First-principles data

## CaF2 (Fm-3m), (110) surface, ending in CaF2 over CaF2, from the bulk band edges
HSE06 results
electron affinity: -0.8 eV

## C6H12CaMnO12 (C2/c), (11-1) face, outermost layer H (out of CaCH2O), subsurface O, HO (out of H2O), H (out of H2O), CaCHO (out of CaCH2O) and HO
r2SCAN+U+rVV10 results
E_surf: 0.5 J/m2

## alpha-magnesium bismuthide (P-3m1), (10-11) face, outermost layer Mg, subsurface Bi
r2SCAN+rVV10 results
direction-averaged surface stress (tensile positive): 0.8 N/m

## indium telluride (In7Te10) (R32), (10-11) face, outermost layer InTe0.5 (out of In2Te2), subsurface InTe2, In, Te, In, 2 Te, In, In, Te, Te, Te, Te, Te, In, In, 2 Te, In, Te, In, InTe2, In2Te2 and Te, from the bulk band edges
HSE06 results
electron affinity: 3.7 eV

## alpha-hafnium oxide phosphate, (20-1) face, outermost layer O, subsurface O and P
r²SCAN results
energy of occupied surface states above the valence band maximum: 0.56 eV
direction-averaged surface stress (tensile positive): 1.6 N/m

## HZO (Pc), La–H defect pair (La_Zr–H_i), an ordered alloy
HSE06 results
total magnetization for charge state q = +1: 1 μB
total magnetization for charge state q = 0: 0 μB
total magnetization for charge state q = -2: 0 μB

## Sm2O2CN2 (P-3m1), Sm-site Tb, in the growth that favours it most
r2SCAN with HSE06 band edges results
charge-state 0 formation energy (E_F at the VB maximum): 0.01 eV
charge-state -1 formation energy (E_F at the VB maximum): 4.83 eV
charge-state -2 formation energy (E_F at the VB maximum): 9.87 eV

## C15 Fe2Y, (100) face, outermost layer half a plane of Y, subsurface 2 Fe
r²SCAN results
perpendicular relaxation of the outermost yttrium atoms away from the slab's central plane: 0.05 angstrom

## titanium tantalum oxide (TiTa2O6) (P42/mnm), (100) face, outermost layer 3 O, subsurface TiTa2
r²SCAN results
E_surf: 1.1 J/m2

## Au2HfAl intermetallic (Fm-3m), (110) face, outermost layer Au2HfAl, subsurface Au2HfAl
r²SCAN results
direction-averaged surface stress (tensile positive): 3.7 N/m

## indium aluminum nitride (InAlN2) (Pna21), N monovacancy, site 4a at 0.1 0.15 0.41
DD-RSH-CAM results
(3+/2+) triple donor level above the valence band: 0.99 eV
(3+/2+) triple donor level below the conduction band: 2.19 eV
(2+/+) double donor level above the valence band: 1.02 eV
(2+/+) double donor level below the conduction band: 2.16 eV
(+/0) donor level above the valence band: 3.15 eV
donor ionization energy (+/0): 0.03 eV

## zirconium tungsten oxide (ZrW4O12) (I4/mmm), (110) face, outermost layer O, subsurface 2 W and, on the other side, outermost layer 4 O, subsurface ZrW2O2
r²SCAN results
average surface energy: 1.42 J/m2
mean direction-averaged surface stress (tensile positive): -0.2 N/m

## lutetium copper oxide (LuCu2O4) (I41/a), (110) face, outermost layer O, subsurface Lu
r²SCAN results
vacuum work function: 5.4 eV

## zinc-blende GaSb (F-43m), Si on Ga's site, in the growth that favours it most
r2SCAN+rVV10 with HSE06 band edges results
remark: further charges may be stable
charge-state +1 formation energy (E_F at the VB maximum): 0.40 eV
charge-state 0 formation energy (E_F at the VB maximum): 1.27 eV
charge-state -1 formation energy (E_F at the VB maximum): 2.46 eV

## silver indium aluminum oxide (Ag2InAlO4) (P-3m1), In monovacancy
r2SCAN with HSE06 band edges results
remark: further charges may be stable
unpaired electron number in the q = +1 state: 0.00
unpaired electron number in the q = -1 state: 0.00
unpaired electron number in the q = -2 state: 1
unpaired electron number in the q = -3 state: 0.00

## CsN3O4 (Pca21), (110) surface, ending in Cs over O and Cs
r²SCAN results
computed band gap energy at the crystal face: 2.75 eV